Computed values

compound, symmetry, functional, result
barium aluminum tantalate, Fm3̄m, r²SCAN+rVV10, calculated smallest direct gap 4.138 eV
anti-K2NiF4-type As₂Ca₄O, -, GGA-PBEsol, shear modulus (Hill average) 43.60 GPa; Young's modulus (Hill average) 105.8 GPa; elastic constant C11 135.8 GPa; elastic constant C12 22.43 GPa; elastic constant C13 30.15 GPa
CoCu₂Pt₃, P3m1, GGA-PBEsol, volume 13 Å³ per atom
W2MoCrC4, Cm, PET-OMat-S (machine-learned potential), formation energy -0.1 eV per atom